First-principles data

- AlN(0001) with 75% F coverage relative to the top-layer Al sites, surface Al atom (bonded to 3 N, and to Br of the adsorbate; 1.7 Å below the adsorbate-free surface's top heavy atom) beside reacted HBr (split into Br (on Al) and H (on F)), surface coverage 1.00 nm⁻²: r2SCAN ΔSCF on r2SCAN+rVV10 geometries (remark: its lab check passed, but had no case like this; the slab has an unscreened polarization field; the slab's own field lowers the top's lines by roughly 0.55 eV against the substrate's; other products may be lower) Al 2p3/2 binding energy shift relative to the substrate peak 0.26 eV, initial-state part of BE(Al 2p3/2) − BE(substrate Al 2p3/2) 0.20 eV
- hydroxylated α-Al2O3(0001) (15.3 bridging OH/nm²), Al atom (in C2H5Al; bonded to 2 C, and to 2 O of the surface) of the adsorbed product of the step O-AlMe2* + O → O-AlMe(CH2)* + OH (earlier: AlMe3 monomer binds at O-H and loses Me as CH4), surface coverage 0.73 nm⁻²: PBEsol ΔSCF on r2SCAN+rVV10 geometries (remark: not checked against measurements; the product may have lower forms) Al 2p3/2 XPS binding energy relative to that of Al with 3 C neighbours in trimethylaluminium vapour -2.17 eV